Simulation summary

According to r²SCAN, Zr3Nb6Ge2C7 (No. 166) has an E_f of -0.75 eV/atom. At the Boltzmann equation in PET-MAD, on a structure that the potential relaxed and DFT didn't level, PdAu2O4 (No. 83) (temperature: 300) shows a MLIP-BTE fraction of phonon thermal conductivity arising from intermode tunneling at 300 K of 0.0 %, a 4ph share of the total scattering rate of heat-carrying phonons at 300 K (phonon BTE with an ML potential) of 6 % and a phonon mean free path at 50% cumulative lattice thermal conductivity at 300 K (BTE, machine-learning potential) of 146.3 nm. According to r²SCAN, YAu4Si2 (No. 65) has a cell volume per atom of 18.2 Å³ per atom. At the r²SCAN level, La2CuGe6 (Amm2) shows a volumetric mass density of 6.67 g/cm^3, a formation energy ΔEcp relative to the most competing phases of 67 meV/atom, an E_coh per atom of 4.38 eV/atom and a density of states at the Fermi energy of 0.27 per eV per atom.